| Compound | System | Method | Remark | Result |
|---|---|---|---|---|
| amorphous SiO2 with 4.1 Si-CH3 per nm² | bis(cyclopentadienyl)ruthenium adsorbed, 1.45 nm² cell | transition-state theory on rev-vdW-DF2//r2SCAN+rVV10 | not checked against measurements; one patch of a glass that a learned potential made; the slab may have a lower form | Arrhenius E_des for intact molecular desorption at 250 °C 0.37 eV; base-10 logarithm of the rate constant for desorption of the intact molecule in s⁻¹ at 150 °C 11.8; base-10 logarithm of the rate constant for desorption of the intact molecule in s⁻¹ at 250 °C 12.6 |
| clean Ru(0001) surface | tetrakis(dimethylamido)hafnium adsorbed on a full inhibitor layer of (diethylamino)trimethylsilane (bound by SiMe3(NEt2) → SiC7H18N* + ½ H2; 1.9 per nm²), less one molecule per cell,, 1.57 nm² surface unit cell, gas-phase pressure of 10 Pa | transition-state theory on rev-vdW-DF2//r2SCAN+rVV10 | not checked against measurements; the inhibitors move aside, over an unknown barrier; with estimated vibrations | log10 θ_eq of the intact molecule at 250 °C, neglecting reactions 0.0 |
| clean Cu(111) surface | reaction Mn(iPr-amd)2 → Mn(iPr-amd)* + iPr-amd* (Mn(iPr-amd)2 = bis(N,N'-diisopropylacetamidinato)manganese), simulation cell cross-section 1.48 nm² | r2SCAN+rVV10 | not checked against measurements | ΔE, separated reactants → adsorbed products -2.57 eV |
| a-MoO3 with 4.1 OH/nm² (Mo native oxide model) | reaction O-H* + Ru(tmm)(CO)3 → O-Ru(CO)3(tmm·H)* (Ru(tmm)(CO)3 = tricarbonyl(trimethylenemethane)ruthenium) at a full inhibitor layer of ethanol (bound by EtOH + OH* → C2H5O* + H2O; 3.4 per nm²), less one molecule per cell,, 1.46 nm² surface unit cell, gas-phase pressure of 10 Pa | transition-state theory on rev-vdW-DF2//r2SCAN+rVV10 | not checked against measurements; a higher saddle may lie on the way; a structure isn't fully relaxed; from a constrained structure, not a true saddle; one patch of a glass that a learned potential made; with estimated vibrations | E_a(from adsorbed state, 250 °C) in the Arrhenius rate law 0.60 eV; log10[k(250 °C)/s⁻¹] for the adsorbed precursor state reacting 7.4; log k_b (base 10, backward reaction, s⁻¹) at 250 °C 3.5; log10 of the forward turnover frequency in s⁻¹ at 250 °C, neglecting the reverse reaction -1.6 |
| OH-covered m-HfO2(-111) (terminal hydroxyls: 2.3 nm⁻², bridging hydroxyls: 2.3 nm⁻²) | reaction MoCl5 → MoCl4* + Cl*, 1.31 nm² surface unit cell, gas-phase pressure of 10 Pa | transition-state theory on rev-vdW-DF2//r2SCAN+rVV10 | this method missed its lab check on sticking probabilities; a higher saddle may lie on the way; an unconfirmed saddle; from a constrained structure, not a true saddle; other bonds change too; the saddle covers only part of the step; the saddle may be that of another motion | log k_b (base 10, backward reaction, s⁻¹) at 250 °C 6.4 |
| bare WC(0001), ending in W | reaction MoO2Cl2 → MoOCl* + O* + Cl* (in which further bonds part too), 0.88 nm² cell | optB88-vdW//r2SCAN+rVV10 | r2SCAN+rVV10 missed its lab check on barriers; a bond of the adsorbed molecule is much longer than in the gas; a lower path may exist; a lower, reacted state exists; a structure isn't fully relaxed; other bonds change too | energy barrier with respect to the adsorbed state 1.00 eV |
| clean (100)-oriented TiN surface | reaction Ru(EtCp)2 → C14H17Ru* + H* (by C-H scission, on the surface's metal atoms; Ru(EtCp)2 = bis(ethylcyclopentadienyl)ruthenium) at a full inhibitor layer of octylphosphonic acid (bound by OctPO3H2 → PC8H18O3* + ½ H2; 5.0 per nm²), 1.78 nm² surface unit cell, gas-phase pressure of 10 Pa | transition-state theory on optB88-vdW//r2SCAN+rVV10 | not checked against measurements; from a constrained structure, not a true saddle; its electronic state is in doubt; with estimated vibrations | E_a(from adsorbed state, 250 °C) in the Arrhenius rate law 3.26 eV; log10[k(250 °C)/s⁻¹] for the adsorbed precursor state reacting -17.9 |
| fluorine-functionalized amorphous Al2O3 at a coverage of 7.2 F/nm² | reaction HfCl4 → HfCl3* + Cl* at a full inhibitor layer of aniline (bound by aniline → aniline*; 0.9 per nm²), simulation cell cross-section 1.11 nm² | HSE06-D3(BJ)//r2SCAN+rVV10 | not checked against measurements; one patch of a glass that a learned potential made; the slab has a lower form | ΔE‡ relative to the separated reactants -1.24 eV; energy barrier with respect to the adsorbed state 0.24 eV; ΔE_TS, inhibited minus uninhibited surface, each at its best site 0.20 eV |
| clean W(110) surface | tetrakis(dimethylamido)hafnium adsorbed on a full inhibitor layer of butylsilane (bound by SiH3(nBu) → SiC4H11* + ½ H2; 4.7 per nm²), less one molecule per cell,, simulation cell cross-section 1.48 nm² | r2SCAN+rVV10 | not checked against measurements; the reference layer relaxed to a lower form | non-dissociative adsorption energy (negative if bound) -0.84 eV |
| distorted cubic TaN(100), bare | reaction MoOCl4 → MoOCl3* + Cl*, simulation cell cross-section 1.54 nm² | optB88-vdW//r2SCAN+rVV10 | r2SCAN+rVV10 missed its lab check on barriers; a structure isn't fully relaxed; its electronic state is in doubt; other bonds change too; the ideal slab's distortion is peculiar to this cell | ΔE‡ relative to the separated reactants -6.54 eV; highest barrier measured from an on-path minimum 0.44 eV |
| amorphous-like RuO2 layer on Ru(0001) with 3.8 surface OH per nm² (modelling Ru's native oxide) | reaction Hf(NMe2)4 → C8H23HfN4* + H* (by C-H scission; Hf(NMe2)4 = tetrakis(dimethylamido)hafnium) at a full inhibitor layer of butanethiol (bound by BuSH + OH* → C4H9S* + H2O; 3.8 per nm²), 1.57 nm² surface unit cell, gas-phase pressure of 10 Pa | transition-state theory on rev-vdW-DF2//r2SCAN+rVV10 | not checked against measurements; an unconfirmed saddle; its electronic state is in doubt; one patch of a glass that a learned potential made; the product can fall back, so it assumes a further step that takes 1 s; with estimated vibrations | log10 of the net rate per site in s⁻¹ at 150 °C, for this reaction in the absence of competing ones -23.7; log10 of the net rate per site in s⁻¹ at 250 °C, for this reaction in the absence of competing ones -22.7; log10 of the net rate per site in s⁻¹ at 350 °C, for this reaction in the absence of competing ones -22.0 |
| w-CoO(0001) with a bridging OH density of 5.7 × 10¹⁴ cm⁻² (Co native oxide model) | reaction O-[C6H11]* + Hf(NMe2)4 → O-Hf(NMe2)3* + [C6H11]NMe2* (Hf(NMe2)4 = tetrakis(dimethylamido)hafnium) at a full inhibitor layer of 3-hexyne (bound by hexyne + H* → C6H11*; 2.8 per nm²), 1.40 nm² surface unit cell, gas-phase pressure of 10 Pa | transition-state theory on rev-vdW-DF2//r2SCAN+rVV10 | not checked against measurements; from a constrained structure, not a true saddle; other bonds change too; this method nearly closes the oxide's gap; with estimated vibrations | E_a(from adsorbed state, 250 °C) in the Arrhenius rate law 3.90 eV; log10[k(250 °C)/s⁻¹] for the adsorbed precursor state reacting -27.7; lg of the reactive collision probability at the surface at 250 °C -43.1 |